First-principles data

formula & symmetry & system & theory & remark & result \\
\hline
SiF3* → SiF2* + F* on Mo(111) & - & - & r2SCAN+rVV10//rev-vdW-DF2 & the same calculation in rev-vdW-DF2 missed its lab check & activation barrier from the adsorbed reactant 0.62 eV \\
bare (10-10) face of AlN & - & surface Al atom (bonded to 3 N, and to Ru of the adsorbate; 0.2 Å below the adsorbate-free surface's top heavy atom; one of 2 alike) beside intact adsorbed RuCp2, adsorbate coverage of 1.08 per nm² & PBEsol ΔSCF on r2SCAN+rVV10 geometries & its lab check passed, but had no case like this; partly dissociated, with a bond stretched by over 18% & core-level Al 2p3/2 binding-energy shift (relative to the substrate's own line) 0.68 eV \\
Ni5Al3 & Cmmm, no. 65 & Ni_i, a < b setting & PBEsol + transition-state theory with r2SCAN vibrations & the same calculation in r2SCAN missed its lab check on diffusion in compounds & log10 of the defect's own diffusion coefficient in cm²/s at 300 °C (along b) -5.8 \\
amorphous phase of CaMgSi2O6 & - & reaction Ca-O + H2O → Ca-OH + H-O of one molecule with one Ca-O bond, at one 2.36 Å bond picked as typical, with the attacked Ca bonded to 6 O, and the leaving O to 1 Si, 1 Mg and 1 Ca at angles of 104° and 129° to the bond, in the product & r2SCAN+rVV10 & a learned potential made the glass; other bonds change too; the attacked bond doesn't fully break & distance from the attacked Ca to the leaving O 2.67 Å; distance from the attacked Ca to the molecule's O 2.39 Å; distance from the molecule's O to the transferred H 3.12 Å; distance from the leaving O to the transferred H 1.01 Å \\
amorphous indium gallium zinc oxide with an atomic ratio of In:Ga:Zn = 1:2:1 & - & hydroxyl's O at an O vacancy holding two H (charge +2) & HSE06 ΔSCF on r2SCAN geometries & a learned potential made the glass; without the cell's charged background, about 0.2 eV higher per unit of positive charge; some sites include a lasting rearrangement of the glass & core-level O 1s binding-energy shift (relative to its element's mean in the defect-free film, mean over 4 sites) 1.40 eV; core-level O 1s binding-energy shift (relative to its element's mean in the defect-free film, lowest of 4 sites) 0.85 eV; core-level O 1s binding-energy shift (relative to its element's mean in the defect-free film, highest of 4 sites) 2.10 eV \\
amorphous In-Ga-Zn oxide (In:Ga:Zn = 3:1:1) & - & Ga atom (with a share of the trapped electrons; neighbours O at 1.87, 1.94 and 2.11 Å; nearest metal Zn at 2.33 Å; 1.09 Å from the defect) at an O vacancy holding one H (charge -1; as H on metal; the missing O was bonded to 2 In and 1 Zn; nearest metals Ga at 1.1 Å, Zn at 1.8 Å, Zn at 2.0 Å, In at 3.3 Å and Zn at 3.4 Å) & LAK on r2SCAN geometries & such values missed their lab check; a learned potential made the glass; it may ionize in a larger cell; metals trap two of the electrons, and in HSE06 such forms are almost never as stable as charge +1; the sign means little, as η is near 1 & quadrupole coupling C_Q of ⁷¹Ga 36.3 MHz; field-gradient asymmetry η 0.99 \\
reaction Rh(C2H4)2(Cp)* + O* → Rh(C2H4)2* + cyclo[CH(O)CHCHCHCH]* on Rh(211) & - & - & optB88-vdW//rev-vdW-DF2 & this method puts whole depositions too far uphill; a pose with a barely broken bond is lower & reaction energy (each species adsorbed separately) -0.73 eV \\
wurtzite InN & P6_3mc, no. 186 & O_N & DFT (r2SCAN) & - & distance from the O atom to its nearest neighbour, In (charge +1) 2.23 Å; displacement of the O atom from the lattice site (charge +1) 0.01 Å \\